Q: What does transition-state theory on rev-vdW-DF2//r²SCAN+rVV10 give for the reaction [C5H14NSi]* + HfCl4 → Cl* + [C5H14NSi]HfCl3* at a full inhibitor layer of (dimethylamino)trimethylsilane (bound by SiMe3(NMe2) → SiC5H14N* + ½ H2; 1.9 per nm²) on distorted bare cubic TaN(100) surface (1.54 nm² periodic slab, gas held at 10 Pa) (remark: not checked against measurements; an upper limit; from a constrained structure, not a true saddle; its electronic state is in doubt; other bonds change too; the final products' energy is unknown; the ideal slab's distortion is peculiar to this cell; the true top may be higher; with estimated vibrations)?
A: The common logarithm of the net per-site reaction rate in s⁻¹ at 150 °C, competition from other reactions ignored is -33.3, the common logarithm of the net per-site reaction rate in s⁻¹ at 250 °C, competition from other reactions ignored is -24.4 and the common logarithm of the net per-site reaction rate in s⁻¹ at 350 °C, competition from other reactions ignored is -18.4.

Q: What does transition-state theory on r²SCAN+rVV10 give for the reaction MoOF3* + H2 → MoHF3(OH)* on amorphous HfO2 with 6.7 OH per nm², carrying the product of O-H* + MoOF4 → O-MoOF3* + HF (1.19 nm² cell, gas at 10 Pa) (remark: not checked against measurements; one patch of a glass that a learned potential made; the precursor's own reaction is doubtful; the product can fall back, so it assumes a further step that takes 1 s; with estimated vibrations)?
A: The common logarithm of the net per-site reaction rate in s⁻¹ at 150 °C, competition from other reactions ignored is -19.1, the common logarithm of the net per-site reaction rate in s⁻¹ at 250 °C, competition from other reactions ignored is -17.3, the common logarithm of the net per-site reaction rate in s⁻¹ at 350 °C, competition from other reactions ignored is -16.2 and the common logarithm of the net per-site reaction rate in s⁻¹ at 450 °C, competition from other reactions ignored is -15.3.

Task: estimate the transition-state theory on optB88-vdW//r²SCAN+rVV10 result for the reaction MoO2Cl2 → MoO2Cl* + Cl* at a full inhibitor layer of aniline (bound by aniline → C6H6N* + ½ H2; 3.5 per nm²) on W(110), with half a layer of O in threefold hollows (2×1) (1.70 nm² cell, gas at 10 Pa) (remark: not checked against measurements; from a constrained structure, not a true saddle; the product can fall back, so it assumes a further step that takes 1 s; the top may be a constrained point on the way into the layer; with estimated vibrations).
Answer: common logarithm of the net per-site reaction rate in s⁻¹ at 250 °C, competition from other reactions ignored -17.7, common logarithm of the net per-site reaction rate in s⁻¹ at 400 °C, competition from other reactions ignored -16.9 and common logarithm of the net per-site reaction rate in s⁻¹ at 550 °C, competition from other reactions ignored -16.4

Task: estimate the transition-state theory on rev-vdW-DF2//r²SCAN+rVV10 result for the reaction WF5* + H2 → WHF4* + HF on TiN(111), with a full layer of O in the places of the next N, and H on one O in three, carrying the product of O-H* + WF6 → O-WF5* + HF (0.93 nm² cell, gas at 10 Pa) (remark: not checked against measurements).
Answer: common logarithm of the net per-site reaction rate in s⁻¹ at 150 °C, competition from other reactions ignored -20.1, common logarithm of the net per-site reaction rate in s⁻¹ at 250 °C, competition from other reactions ignored -15.8, common logarithm of the net per-site reaction rate in s⁻¹ at 350 °C, competition from other reactions ignored -12.9 and common logarithm of the net per-site reaction rate in s⁻¹ at 450 °C, competition from other reactions ignored -10.7

Q: What does transition-state theory on rev-vdW-DF2//r²SCAN+rVV10 give for the reaction O-H* + MoCl5 → O-MoCl4* + HCl at a full inhibitor layer of FC6H4NH2 (bound by FC6H4NH2 + OH* → C6H5NF* + H2O; 3.6 per nm²) on a-Al2O3 with a surface OH coverage of 7.2 per nm² (1.11 nm² periodic slab, gas held at 10 Pa) (remark: not checked against measurements; from a constrained structure, not a true saddle; one patch of a glass that a learned potential made; the adsorbed precursor is ionized, so this holds only at about one per cell; the slab has a lower form; with estimated vibrations)?
A: The common logarithm of the net per-site reaction rate in s⁻¹ at 250 °C, competition from other reactions ignored is -12.0, the common logarithm of the net per-site reaction rate in s⁻¹ at 400 °C, competition from other reactions ignored is -9.9 and the common logarithm of the net per-site reaction rate in s⁻¹ at 550 °C, competition from other reactions ignored is -8.5.

Q: What does transition-state theory on optB88-vdW//r²SCAN+rVV10 give for the reaction O-H* + Ru(EtCp)2 → O-Ru(EtCp)* + EtCpH (Ru(EtCp)2 = bis(ethylcyclopentadienyl)ruthenium) at a full inhibitor layer of (dimethylamino)trimethylsilane (bound by SiMe3(NMe2) + H* → SiC3H9* + C2H7N; 2.3 per nm²), less one molecule per cell, on hydroxylated rutile SnO2(110) (4.7 terminal and 4.7 bridging OH per nm²) (1.29 nm² periodic slab, gas held at 10 Pa) (remark: not checked against measurements; from a constrained structure, not a true saddle; sensitive to the slab's thickness; the product can fall back, so it assumes a further step that takes 1 s; with estimated vibrations)?
A: The common logarithm of the net per-site reaction rate in s⁻¹ at 150 °C, competition from other reactions ignored is -12.7, the common logarithm of the net per-site reaction rate in s⁻¹ at 250 °C, competition from other reactions ignored is -11.2 and the common logarithm of the net per-site reaction rate in s⁻¹ at 350 °C, competition from other reactions ignored is -8.8.

Q: What does transition-state theory on optB88-vdW//r²SCAN+rVV10 give for the reaction Al(iBu)3 → AlC8H18* + C4H8* + H* (in which further bonds part too; Al(iBu)3 = triisobutylaluminium) on bare Cu(111) slab (1.48 nm² periodic slab, gas held at 10 Pa) (remark: r2SCAN+rVV10 missed its lab check on sticking probabilities; a by-product's leaving isn't counted; a lower path may exist; assumes that the H is carried off; other bonds change too)?
A: The common logarithm of the net per-site reaction rate in s⁻¹ at 150 °C, competition from other reactions ignored is 2.5, the common logarithm of the net per-site reaction rate in s⁻¹ at 250 °C, competition from other reactions ignored is 4.0, the common logarithm of the net per-site reaction rate in s⁻¹ at 350 °C, competition from other reactions ignored is 3.9 and the common logarithm of the net per-site reaction rate in s⁻¹ at 450 °C, competition from other reactions ignored is 3.3.

Q: What does transition-state theory on rev-vdW-DF2//r²SCAN+rVV10 give for the reaction C4H9S* + H2 → BuSH + H* at a full inhibitor layer of butanethiol (bound by BuSH + OH* → C4H9S* + H2O; 3.8 per nm²) on disordered RuO2 layer on Ru(0001), with 3.8 OH per nm² (a model of ruthenium's native oxide) (1.57 nm² cell, gas at 10 Pa) (remark: r2SCAN+rVV10 missed its lab check on layers' densities and losses; a structure isn't fully relaxed; its electronic state is in doubt; one patch of a glass that a learned potential made; other bonds change too; the loss may only thin the layer)?
A: The common logarithm of the net per-site reaction rate in s⁻¹ at 150 °C, competition from other reactions ignored is -12.3, the common logarithm of the net per-site reaction rate in s⁻¹ at 250 °C, competition from other reactions ignored is -8.3, the common logarithm of the net per-site reaction rate in s⁻¹ at 350 °C, competition from other reactions ignored is -5.7 and the common logarithm of the net per-site reaction rate in s⁻¹ at 450 °C, competition from other reactions ignored is -3.9.

Task: estimate the transition-state theory on rev-vdW-DF2//r²SCAN+rVV10 result for the reaction Ru(PhEt)(Et-chd) → Ru(PhEt)* + Et-chd (with further changes of bonds; Ru(PhEt)(Et-chd) = (1-ethyl-1,4-cyclohexadiene)(ethylbenzene)ruthenium) on fully OH-covered 4H-SiC(0001) with one OH on each top Si site (0.98 nm² periodic slab, gas held at 10 Pa) (remark: this method missed its lab check on sticking probabilities; a lower path may exist; crowded by its periodic images; from a constrained structure, not a true saddle; on the hexagonally stacked one of this polytype's two terraces; other bonds change too; with estimated vibrations).
Answer: common logarithm of the net per-site reaction rate in s⁻¹ at 150 °C, competition from other reactions ignored -26.0, common logarithm of the net per-site reaction rate in s⁻¹ at 250 °C, competition from other reactions ignored -21.3, common logarithm of the net per-site reaction rate in s⁻¹ at 350 °C, competition from other reactions ignored -18.1 and common logarithm of the net per-site reaction rate in s⁻¹ at 450 °C, competition from other reactions ignored -15.7

Task: estimate the transition-state theory on ωB97M-V//r²SCAN+rVV10 result for the reaction N-H* + NiCp2 → N-Ni(C5H5)* + CpH (NiCp2 = bis(cyclopentadienyl)nickel) on amorphous Si3N4 with surface densities of 4.3 NH2 and 4.3 NH per nm² (1.16 nm² periodic slab, gas held at 10 Pa) (remark: r2SCAN+rVV10 missed its lab check on sticking probabilities; a lower path may exist; a spin crossing wasn't calculated; its edge-sharing tetrahedra may be unusually reactive; one patch of a glass that a learned potential made; the slab has a lower form).
Answer: common logarithm of the net per-site reaction rate in s⁻¹ at 150 °C, competition from other reactions ignored -16.1, common logarithm of the net per-site reaction rate in s⁻¹ at 250 °C, competition from other reactions ignored -13.5, common logarithm of the net per-site reaction rate in s⁻¹ at 350 °C, competition from other reactions ignored -11.7 and common logarithm of the net per-site reaction rate in s⁻¹ at 450 °C, competition from other reactions ignored -10.3

Task: estimate the transition-state theory on HSE06-D3(BJ)//r²SCAN+rVV10 result for the reaction Ge-H* + MoO2Cl2 → Ge-(MoO2Cl2·H)* on Si0.5Ge0.5(100) with OH on the Si end and H on the Ge end of each dimer, placed on alternate sides of the row (1.22 nm² periodic slab, gas held at 10 Pa) (remark: r2SCAN+rVV10 missed its lab check on sticking probabilities; a lower, reacted state exists; one random arrangement of the alloy; the product can fall back, so it assumes a further step that takes 1 s; with estimated vibrations).
Answer: common logarithm of the net per-site reaction rate in s⁻¹ at 150 °C, competition from other reactions ignored -2.8, common logarithm of the net per-site reaction rate in s⁻¹ at 250 °C, competition from other reactions ignored -5.0, common logarithm of the net per-site reaction rate in s⁻¹ at 350 °C, competition from other reactions ignored -6.4 and common logarithm of the net per-site reaction rate in s⁻¹ at 450 °C, competition from other reactions ignored -7.5

Task: estimate the transition-state theory on r²SCAN+rVV10 result for the reaction O-H* + MoO2(acac)2 → O-MoO(OH)(acac)2* (MoO2(acac)2 = bis(acetylacetonato)dioxomolybdenum) on hydroxylated m-ZrO2(-111), bridging OH coverage 4.5 nm⁻² (1.33 nm² periodic slab, gas held at 10 Pa) (remark: this method missed its lab check on sticking probabilities; crowded by its periodic images; includes a rearrangement of the surface; other bonds change too; the product can fall back, so it assumes a further step that takes 1 s; with estimated vibrations).
Answer: common logarithm of the net per-site reaction rate in s⁻¹ at 150 °C, competition from other reactions ignored -4.3, common logarithm of the net per-site reaction rate in s⁻¹ at 250 °C, competition from other reactions ignored -2.1, common logarithm of the net per-site reaction rate in s⁻¹ at 350 °C, competition from other reactions ignored -2.2 and common logarithm of the net per-site reaction rate in s⁻¹ at 450 °C, competition from other reactions ignored -4.1